DFT-r2SCAN gives the MnCu2(111) surface (P4/nmm) an electron work function of 4.31 eV. DFT-r2SCAN gives the HfCuSi(101) surface (Pnma) an electron work function of 4.58 eV. DFT-r2SCAN gives the HoRuB2(011) surface (Pnma) an electron work function of 2.50 eV. DFT-r2SCAN gives the Ta4CoN2(130) surface (Cmcm) an electron work function of 4.04 eV. DFT-r2SCAN gives the Ti8AlC4(100) surface (I4/m) an electron work function of 3.76 eV. DFT-r2SCAN gives the MnCoSi2(101) surface (P21) an electron work function of 4.80 eV. DFT-r2SCAN gives the (10-10) surface of Ti2SiC (P63/mmc) an electron work function of 4.10 eV. DFT-r2SCAN gives the MoCo(014) surface (P21/m) an electron work function of 4.64 eV.